Calculated properties

When Ca2O6PtTi (C2/m) is calculated with PBEsol, the E_form is -2.45 eV/atom.

When Bi2SSeTe (R3m) (ordered R3m structure with 50% unlike-atom pairs) is calculated with LDA (remark: doubtful: it includes the strain energy of another functional's geometry), the E_form is -0.35 eV/atom.

When Te4Se5 (P1) (P1 order with 44% unlike pairs) is calculated with PET-OMAD-S (machine-learned potential), the ΔE relative to the P1 ordered structure (89% unlike pairs) is 24.51 meV per atom.

We ran PBE+U on O6Pb2SnTi (Pmm2) and found that its directional harmonic mean hole mass ⟨1/m_h*⟩⁻¹ is 0.641 m0.

We ran PBE on BaO6Ru2Sr (Imm2) (-2.4% equibiaxial strain in (001)) and found that its density of states within about 0.2 eV of the Fermi energy is 0.410 states/eV per atom, its degree of spin polarisation around E_F is -32.51 %, its largest local spin magnetic moment μ_spin is 1.308 Bohr magnetons, its strain energy is 14.00 meV per atom and its mean in-plane stress σ_∥ (positive = tensile) is -7.239 GPa.

When GaN4ScY2 (R-3m) is calculated with r2SCAN, the theoretical bandgap is 0.93 eV.

We ran LDA on AgCl6Li5 (C2/m) and found that its theoretical min. direct gap is 3.555 eV.

When Bi2O6PbZr (R32) (at 6 gigapascals) is calculated with HSE06, the theoretical bandgap is 1.56 eV.